| compound | space group | theory | remark | GaAlP2–GaAlSb2 mixing energy (P3m1 endmembers as reference) [meV/atom] |
|---|---|---|---|---|
| Ga2Al2Sb3P | #156 | LAK | doubtful: it includes the strain energy of another functional's geometry | 67.19 |